Crystal, Symmetry, System, Functional, Remark, Result
rhodium cobalt nitride (RhCo₃N), Pm3̄m, -, DFT-PBEsol, -, density of states within about 0.2 eV of the Fermi energy 1.335 states/eV per atom; degree of spin polarisation around EF -49.92 %; Voigt–Reuss–Hill shear modulus 109.7 GPa; isotropic Young's modulus in the Voigt–Reuss–Hill (VRH) scheme 286.0 GPa; elastic stiffness c11 419.8 GPa; elastic stiffness c12 154.2 GPa
palladium nickel boride (PdNi₂B), Cmcm, ε_biax = +1% in the (001) plane, AM05, -, density of states within about 0.2 eV of the Fermi energy 0.654 states/eV per atom
Mo-Ru compound Mo₈Ru, I4/mmm, -, DFT-PBEsol, -, density of states within about 0.2 eV of the Fermi energy 0.895 states/eV per atom; Voigt–Reuss–Hill shear modulus 113.3 GPa; isotropic Young's modulus in the Voigt–Reuss–Hill (VRH) scheme 299.9 GPa; elastic stiffness c11 464.9 GPa; elastic stiffness c12 190.5 GPa; elastic stiffness c13 192.5 GPa
Ir-Sn compound IrSn₂, Fm3̄m, ε_biax = -0.75% in the (110) plane, HSE12s, -, density of states within about 0.2 eV of the Fermi energy 0.348 states/eV per atom; average Fermi velocity 8.824 10⁵ m/s
LaPdCuZn, R3m, -1% biaxial strain in the (0001) plane, r2SCAN+rVV10, -, density of states within about 0.2 eV of the Fermi energy 0.576 states/eV per atom; average Fermi velocity 5.173 10⁵ m/s; ΔE vs. the undeformed cell 1.725 meV atom⁻¹; mean biaxial stress (tension positive) -1.369 GPa
Ti-Mo-In compound TiMo₄In, F4̄3m, with the lattice vectors of TiFe₄In, MS-B86bl, -, density of states within about 0.2 eV of the Fermi energy 0.677 states/eV per atom
neodymium aluminum silicide (NdAlSi₂), P3̄m1, ε_biax = +0.8% in the (0001) plane, DFT-PBEsol, -, density of states within about 0.2 eV of the Fermi energy 1.617 states/eV per atom; degree of spin polarisation around EF 80.16 %; largest on-site spin moment 3.201 Bohr magnetons; ΔE vs. the undeformed cell 1.328 meV atom⁻¹; mean biaxial stress (tension positive) 1.269 GPa
CoGe₂ (cobalt digermanide), P4₂/mnm, "+3% (001) biaxial strain, out-of-plane dimension fixed", AM05, -, density of states within about 0.2 eV of the Fermi energy 0.595 states/eV per atom; ΔE vs. the undeformed cell 25.05 meV atom⁻¹; mean biaxial stress (tension positive) 7.748 GPa
Lu-Pb compound Lu₃Pb₇, Cmmm, -, DFT-HSE06, doubtful, density of states within about 0.2 eV of the Fermi energy 0.404 states/eV per atom
Ta5Mn3, P4/mmm, -, TM, -, density of states within about 0.2 eV of the Fermi energy 0.338 states/eV per atom
InB2, P6/mmm, -, PBEsol+SOC, -, density of states within about 0.2 eV of the Fermi energy 0.274 states/eV per atom
Ta-Ru compound TaRu₃, Pm3̄m, with the lattice vectors of VRu₃, MS-PBEl, -, density of states within about 0.2 eV of the Fermi energy 0.963 states/eV per atom; average Fermi velocity 5.460 10⁵ m/s
Fe-Co-Pt compound Fe₂Co₃Pt₄, C2/m, -, DFT-PBEsol, -, density of states within about 0.2 eV of the Fermi energy 0.923 states/eV per atom; degree of spin polarisation around EF -49.87 %; largest on-site spin moment 2.928 Bohr magnetons
Pt-Ag compound PtAg, Fd3̄m, -, DFT-HSE06, doubtful, density of states within about 0.2 eV of the Fermi energy 0.407 states/eV per atom
Ru-Rh-Co-Al compound RuRhCo₂Al₄, I4/mmm, ε_biax = +1.5% in the (001) plane, DFT-HSE06, -, density of states within about 0.2 eV of the Fermi energy 0.163 states/eV per atom; ΔE vs. the undeformed cell 7.451 meV atom⁻¹; mean biaxial stress (tension positive) 6.225 GPa
RbPbTe2, I4/mcm, -, DFT-r2SCAN, -, density of states within about 0.2 eV of the Fermi energy 0.378 states/eV per atom
rock-salt titanium nitride, -, -, PBEsol+SOC, -, density of states within about 0.2 eV of the Fermi energy 0.402 states/eV per atom; average Fermi velocity 7.359 10⁵ m/s
Mn-Pt-Al compound MnPt₂Al, Cmmm, ε_biax = +1% in the (010) plane, DFT-PBEsol, not the ground state, density of states within about 0.2 eV of the Fermi energy 0.440 states/eV per atom; average Fermi velocity 4.582 10⁵ m/s; degree of spin polarisation around EF -13.70 %; largest on-site spin moment 3.656 Bohr magnetons; atomic orbital magnetic moment (most magnetic element) 0.044 Bohr magnetons; ΔE vs. the undeformed cell 2.063 meV atom⁻¹
Fe-Pt compound Fe₂Pt, P3̄m1, pressurized to 20 GPa, optB86b-vdW, -, density of states within about 0.2 eV of the Fermi energy 1.204 states/eV per atom; degree of spin polarisation around EF -67.44 %; largest on-site spin moment 2.662 Bohr magnetons
V-Fe-Al compound VFe₂Al, Fm3̄m, ε_biax = -0.5% in the (001) plane, DFT-PBEsol, -, density of states within about 0.2 eV of the Fermi energy 0.105 states/eV per atom; ΔE vs. the undeformed cell 0.905 meV atom⁻¹; mean biaxial stress (tension positive) -2.516 GPa
Nb-Li compound NbLi₇, Fm3̄m, -, SCAN, "doubtful: a missing or small moment may come from starting with too little spin, or none", density of states within about 0.2 eV of the Fermi energy 1.492 states/eV per atom
Mg-Rh-Ni-Ag compound Mg₄RhNi₂Ag, R3̄m, -, optB88-vdW, -, density of states within about 0.2 eV of the Fermi energy 0.513 states/eV per atom
CaAlBr6, Fm-3m, -, rSCAN, -, density of states within about 0.2 eV of the Fermi energy 0.953 states/eV per atom
iron hafnium silicide (Fe₂Hf₃Si₄), C2/m, -, OFR2, -, density of states within about 0.2 eV of the Fermi energy 0.474 states/eV per atom
TaSiGe, P3₁12, -, optB86b-vdW, -, density of states within about 0.2 eV of the Fermi energy 0.351 states/eV per atom
manganese iron germanide (MnFeGe₂), P4/mmm, -, PBEsol+SOC, -, density of states within about 0.2 eV of the Fermi energy 0.717 states/eV per atom; largest on-site spin moment 0.801 Bohr magnetons; magnitude of the largest atomic orbital magnetic moment 0.015 Bohr magnetons
Ti-Ta-Mo-Rh compound Ti₂TaMoRh₂, P4mm, -, DFT-HSE06, -, density of states within about 0.2 eV of the Fermi energy 0.621 states/eV per atom
hafnium titanium silicide (HfTi₃Si₄), Pmmm, "ε_[100] = -1%, uniaxial", vdW-DF-cx, -, density of states within about 0.2 eV of the Fermi energy 0.573 states/eV per atom
TiAl3-type VPd₃, -, -, DFT-HSE06, -, density of states within about 0.2 eV of the Fermi energy 0.317 states/eV per atom; degree of spin polarisation around EF 13.03 %; largest on-site spin moment 1.360 Bohr magnetons
Co2WGe2, I4/mmm, -, DFT-PBEsol, -, density of states within about 0.2 eV of the Fermi energy 0.875 states/eV per atom; Voigt–Reuss–Hill shear modulus 42.16 GPa; isotropic Young's modulus in the Voigt–Reuss–Hill (VRH) scheme 118.7 GPa; elastic stiffness c11 244.5 GPa; elastic stiffness c12 219.8 GPa; elastic stiffness c13 172.3 GPa
HfZrIr₂Co₂Cd₂, P4̄m2, with the lattice vectors of HfZrIr₂Co₂In₂, DFT-HSE06, -, density of states within about 0.2 eV of the Fermi energy 0.134 states/eV per atom
HfTaSnTe6, P3m1, +3% uniaxial strain along [11-20], rev-vdW-DF2, -, density of states within about 0.2 eV of the Fermi energy 0.582 states/eV per atom; ΔE vs. the undeformed cell 4.615 meV atom⁻¹; uniaxial tensile stress (negative in compression) 1.609 GPa